According to PBEsol+D3(BJ), Al2Ga2PAs3 (#156) (remark: doubtful: it includes the strain energy of another functional's geometry) has an E_form of -0.34 eV/atom.
According to HSE06, Ga4Sb3PS4 (#8) has a computed minimum direct energy gap of 0.870 eV.
At the HSE06 level, Al3Ru2 (#139) (at 7.5 GPa) shows a density of states within about 0.2 eV of the Fermi energy of 0.180 states/eV per atom.
According to MACE-MPA-0 (machine-learned potential), Cu2Ta (#227) (-0.8% biaxial strain in the (110) plane) has an E_strained − E_unstrained of 1.409 meV/atom and an average in-plane normal stress (+ tensile, − compressive) of -2.102 GPa.
According to r2SCAN, TiNiCu4Al2 (Pmmm) (+2% biaxial strain in the (010) plane) (remark: doubtful) has a longest Cu–X distance (X = first-shell neighbor) of 2.826 Å.
At the PBEsol level, InGaMgSe2STe (#1) shows an E_form of -0.68 eV/atom.
At the PBEsol level, Ga3Cu12Ir (#123) shows an E_form of -0.06 eV/atom.
According to LDA, CO2 (#62) (at 4 GPa) has a min. optical phonon freq. at Γ (imag. as negative) of 69.74 cm⁻¹.